DFT results

Pd6RbK3Te8 in C2 by GGA-PBE -> CBM effective mass 0.47 m0
In2SeS in Pmn21 by GGA-PBE -> CBM effective mass 0.32 m0
Na2Sb2TeSe3 in Pm by GGA-PBEsol -> CBM effective mass 0.15 m0
Ca4Zr4S7O5 in P1 by GGA-PBE (remark: doubtful) -> CBM effective mass 2.06 m0
Al4AsP3 in P-43m by GGA-PBE -> CBM effective mass 0.30 m0
MgCaH4 in I41md by GGA-PBE (remark: doubtful) -> CBM effective mass 0.64 m0
TaYBr2Cl6 in P1 by PBE+D3(BJ) -> CBM effective mass 2.22 m0
ZnMg3Cd4Te8 in I-4m2 by RPBE -> CBM effective mass 0.11 m0
Sn4ZnMgCd2O12 in R3 by GGA-PBE -> CBM effective mass 0.19 m0
Sn4Se5S3 in Cm by DFT-LDA (remark: doubtful: the gap is so narrow that the bands may be inverted) -> CBM effective mass 0.31 m0
Al2Ga2InAs5 in Cm by PBE+D3(BJ) -> CBM effective mass 0.04 m0
HfMgAs2 in I-42d by TASK -> CBM effective mass 0.79 m0